Calculated properties

- initially bare Si-Co-Si-trilayer-terminated CoSi$_2$(111) after adsorption of 8.2 N per nm², 1.10 nm² cell: r2SCAN+rVV10 (remark: a rebuilt layer, which a real surface needn't reach) mean Bader charge before the modification (surface Si bonded to 2 N of the added atoms) 0.50 e, mean Bader charge after the modification (surface Si bonded to 2 N of the added atoms) 1.72 e, mean length of the intact back bonds to Co before the modification (surface Si bonded to 2 N of the added atoms) 2.283 Å, mean length of the intact back bonds to Co after the modification (surface Si bonded to 2 N of the added atoms) 2.322 Å
- F adsorbed on clean Rh(111), coverage 4.0 nm⁻², 0.75 nm² cell: r2SCAN+rVV10 (remark: r2SCAN+rVV10's magnetism here may be an artefact) mean Bader charge before the modification (surface Rh bonded to 1 F of the added atoms) -0.05 e, mean Bader charge after the modification (surface Rh bonded to 1 F of the added atoms) 0.16 e, mean length of the intact back bonds to Rh before the modification (surface Rh bonded to 1 F of the added atoms) 2.668 Å, mean length of the intact back bonds to Rh after the modification (surface Rh bonded to 1 F of the added atoms) 2.668 Å
- restructured a-SiO$_2$ terminated by free OH after adsorption of 1.4 HCl molecules per nm², 1.45 nm² cell: r2SCAN+rVV10 (remark: a rebuilt layer, which a real surface needn't reach; one patch of a glass that a learned potential made) mean Bader charge before the modification (surface Si bonded to 1 Cl of the added atoms) 3.34 e, mean Bader charge after the modification (surface Si bonded to 1 Cl of the added atoms) 3.29 e, mean length of the intact back bonds to O before the modification (surface Si bonded to 1 Cl of the added atoms) 1.628 Å, mean length of the intact back bonds to O after the modification (surface Si bonded to 1 Cl of the added atoms) 1.625 Å
- hydroxylated α-Al2O3(1-102), with 4.1 terminal OH and 4.1 bridging OH per nm², after adsorbing 4.9 HCl per nm², 1.22 nm² cell: r2SCAN+rVV10 (remark: the starting surface has a lower form) mean Bader charge before the modification (surface O bonded to 1 H of the added atoms) -1.60 e, mean Bader charge after the modification (surface O bonded to 1 H of the added atoms) -1.47 e, mean length of the intact back bonds to Al before the modification (surface O bonded to 1 H of the added atoms) 1.853 Å, mean length of the intact back bonds to Al after the modification (surface O bonded to 1 H of the added atoms) 1.953 Å